Task: estimate the GLLB-SC result for Sn2S3Se (space group Cm) (remark: doubtful).
Answer: electron band mass 0.36 m_e

Task: estimate the LDA result for HfGeSnSiO₈ (space group No. 119).
Answer: electron band mass 0.24 m_e

Task: estimate the PBE result for ScGaBi₂O₆ (space group No. 146).
Answer: electron band mass 0.63 m_e

Q: What does PBEsol give for MgZn₃Si₄O₁₂ (space group No. 5)?
A: The electron band mass is 0.42 m_e.